First-principles data

A neutral tellurium-site vacancy in Sc5Ge2Te2 (Cmce, no. 64) (36-atom cell) was studied in r2SCAN, where its mean outward shift of the defect site's first shell of neighbours equals -0.023 Å and its largest shift of a host atom equals 0.075 Å. Within r2SCAN, a neutral rhodium-on-copper antisite defect (site 2 of 3) in Rh3Cu5 (R-3m, no. 166) (32-atom cell) is found to have a mean outward shift of the defect site's first shell of neighbours of 0.012 Å and a largest shift of a host atom of 0.021 Å. Within PBEsol, a neutral iron-site vacancy in FeVO4 (Imma, no. 74) (24-atom cell) is found to have a mean outward shift of the defect site's first shell of neighbours of 0.154 Å and a largest shift of a host atom of 0.245 Å. A neutral Mo vacancy in W3MoS4Se2Te2 (P3m1) (48-atom cell) was studied in r2SCAN+D3(BJ), where its mean outward shift of the defect site's first shell of neighbours equals 0.047 Å and its largest shift of a host atom equals 0.072 Å. A neutral bismuth-on-calcium antisite defect in SrCaAgBi (F-43m, no. 216) (32-atom cell) was studied in r2SCAN, where its mean outward shift of the defect site's first shell of neighbours equals 0.047 Å and its largest shift of a host atom equals 0.132 Å. A neutral magnesium-site vacancy in MgAl2Se4 (I-4, no. 82) (35-atom cell) was studied in r2SCAN, where its mean outward shift of the defect site's first shell of neighbours equals -0.145 Å and its largest shift of a host atom equals 0.159 Å. Within r2SCAN, a neutral vanadium-site vacancy (16-fold site) in V5Cr (P63/mmc, no. 194) (36-atom cell) is found to have a mean outward shift of the defect site's first shell of neighbours of 0.025 Å and a largest shift of a host atom of 0.121 Å. A neutral magnesium-site vacancy in MgCd2SeTe2 (C2, no. 5) (24-atom cell) was studied in PBEsol, where its mean outward shift of the defect site's first shell of neighbours equals -0.194 Å and its largest shift of a host atom equals 0.229 Å.